crystal, space group, case, method, remark, result
ZrTiNi2Si4, Pm, -, rSCAN, doubtful: it includes the strain energy of another functional's geometry, formation energy -0.57 eV/atom
cubic CsRbZrCl6, "F-43m, #216", uniaxial strain ε = +1.6% along [110], DFT-PBE, -, total energy per atom referenced to zero strain 0.176 meV/atom; uniaxial stress (tension positive) 0.173 GPa